At the r²SCAN level, LaFeN3 [P-1] shows a C24 of -10.3 GPa, a C25 of 6.9 GPa, a C26 of -32.1 GPa, a C34 of -5.0 GPa, a C35 of -16.8 GPa and a C36 of -5.3 GPa. According to r²SCAN, Cs2RbCo(CN)6 [P21/c] has a C46 of -1.2 GPa. At the r²SCAN level, EuPdIn [P-62m] shows a C11 of 100 GPa, a C12 of 47.6 GPa, a C13 of 57.7 GPa, a C33 of 86.3 GPa and a C44 of 35.7 GPa. At the r²SCAN+U level, Ba2YFeO6 [Fm-3m] shows a C11 of 270 GPa, a C12 of 78.1 GPa and a C44 of 77.5 GPa. At the r²SCAN+rVV10 level, As2Se2S [P-1] shows a C45 of 0.1 GPa, a C46 of 0.9 GPa and a C56 of 1.1 GPa. At the r²SCAN level, MgRh4 [I4/m] shows a C11 of 312 GPa, a C12 of 142 GPa, a C13 of 155 GPa, a C33 of 303 GPa, a C44 of 137 GPa and a C66 of 126 GPa. At the r²SCAN level, Mn3Si4 [I4/mmm] shows a C11 of 359 GPa, a C12 of 188 GPa, a C13 of 139 GPa, a C33 of 440 GPa, a C44 of 54.8 GPa and a C66 of 136 GPa. According to r²SCAN, Yb2(C2O4)(HPO3)2·4H2O [P-1] has a C44 of 21.7 GPa, a C55 of 19.0 GPa, a C66 of 31.3 GPa, a C14 of -0.8 GPa, a C15 of 6.8 GPa and a C16 of -7.4 GPa.